First-principles data

Task: estimate the DFT (PBEsol) result for Pd4GeTi (No. 187) (on the lattice of Pd4GeSn).
Answer: N(E) within ~0.2 eV of EF 0.760 states/eV per atom